DFT results

HfZr3S8 in R-3m, electrons by r2SCAN + spin-orbit coupling (remark: The undoped crystal's own electrons and holes change the coefficient by 10 μV/K or more up to 10¹⁸ per cm³ at 900 K, and the second set's often at heavier doping and lower temperature too. Those values hang on the gap, and on giving electrons and holes the same relaxation time. r2SCAN usually makes a gap too narrow. HSE06 gives these bands a gap of 1.60 eV) -> Seebeck coefficient at 300 K and a carrier concentration of 1e+18 cm⁻³ -538 μV K⁻¹, Seebeck coefficient at 300 K and a carrier concentration of 1e+19 cm⁻³ -344 μV K⁻¹, Seebeck coefficient at 300 K and a carrier concentration of 1e+20 cm⁻³ -168 μV K⁻¹, Seebeck coefficient at 300 K and a carrier concentration of 1e+21 cm⁻³ -49 μV K⁻¹
AsCd₂P₃Si₂ in #5, holes in the valence band by r2SCAN + spin-orbit coupling -> Seebeck coefficient at 300 K and a carrier concentration of 1e+18 cm⁻³ 398 μV K⁻¹, Seebeck coefficient at 300 K and a carrier concentration of 1e+19 cm⁻³ 222 μV K⁻¹, Seebeck coefficient at 300 K and a carrier concentration of 1e+20 cm⁻³ 129 μV K⁻¹, Seebeck coefficient at 300 K and a carrier concentration of 1e+21 cm⁻³ 81 μV K⁻¹
GeO₃Sn in #148, free carriers (electrons) by HSE06 + spin-orbit coupling -> Seebeck coefficient at 300 K and a carrier concentration of 1e+18 cm⁻³ -635 μV K⁻¹, Seebeck coefficient at 300 K and a carrier concentration of 1e+19 cm⁻³ -437 μV K⁻¹, Seebeck coefficient at 300 K and a carrier concentration of 1e+20 cm⁻³ -239 μV K⁻¹, Seebeck coefficient at 300 K and a carrier concentration of 1e+21 cm⁻³ -62 μV K⁻¹
GePdS in #29, holes in the valence band by r2SCAN + spin-orbit coupling (remark: The undoped crystal's own electrons and holes change the coefficient by 10 μV/K or more up to 10¹⁸ per cm³ at 300 K, up to 10¹⁹ at 600 K and up to 10²⁰ at 900 K, and the second set's often at heavier doping and lower temperature too. Those values, of which some even have their sign reversed, hang on the gap, and on giving electrons and holes the same relaxation time. r2SCAN usually makes a gap too narrow. HSE06 gives these bands a gap of 0.46 eV) -> Seebeck coefficient at 300 K and a carrier concentration of 1e+18 cm⁻³ 490 μV K⁻¹, Seebeck coefficient at 300 K and a carrier concentration of 1e+19 cm⁻³ 318 μV K⁻¹, Seebeck coefficient at 300 K and a carrier concentration of 1e+20 cm⁻³ 140 μV K⁻¹, Seebeck coefficient at 300 K and a carrier concentration of 1e+21 cm⁻³ 66 μV K⁻¹
BaMg2(PO4)2 in R-3, electrons by HSE06 + spin-orbit coupling -> Seebeck coefficient at 300 K and a carrier concentration of 1e+18 cm⁻³ -386 μV K⁻¹, Seebeck coefficient at 300 K and a carrier concentration of 1e+19 cm⁻³ -197 μV K⁻¹, Seebeck coefficient at 300 K and a carrier concentration of 1e+20 cm⁻³ -60 μV K⁻¹
molybdenum(VI) oxide (MoO₃) in #161, free carriers (electrons) by HSE06 + spin-orbit coupling -> Seebeck coefficient at 300 K and a carrier concentration of 1e+18 cm⁻³ -657 μV K⁻¹, Seebeck coefficient at 300 K and a carrier concentration of 1e+19 cm⁻³ -459 μV K⁻¹, Seebeck coefficient at 300 K and a carrier concentration of 1e+20 cm⁻³ -263 μV K⁻¹, Seebeck coefficient at 300 K and a carrier concentration of 1e+21 cm⁻³ -100 μV K⁻¹
FLaO₃Se in #11, holes in the valence band by r2SCAN + spin-orbit coupling -> Seebeck coefficient at 300 K and a carrier concentration of 1e+18 cm⁻³ 641 μV K⁻¹, Seebeck coefficient at 300 K and a carrier concentration of 1e+19 cm⁻³ 443 μV K⁻¹, Seebeck coefficient at 300 K and a carrier concentration of 1e+20 cm⁻³ 249 μV K⁻¹, Seebeck coefficient at 300 K and a carrier concentration of 1e+21 cm⁻³ 91 μV K⁻¹
zinc phosphorus trisulfide (Zn₂P₂S₆) in #12, free carriers (electrons) by r2SCAN + spin-orbit coupling -> Seebeck coefficient at 300 K and a carrier concentration of 1e+18 cm⁻³ -369 μV K⁻¹, Seebeck coefficient at 300 K and a carrier concentration of 1e+19 cm⁻³ -183 μV K⁻¹, Seebeck coefficient at 300 K and a carrier concentration of 1e+20 cm⁻³ -67 μV K⁻¹, Seebeck coefficient at 300 K and a carrier concentration of 1e+21 cm⁻³ -76 μV K⁻¹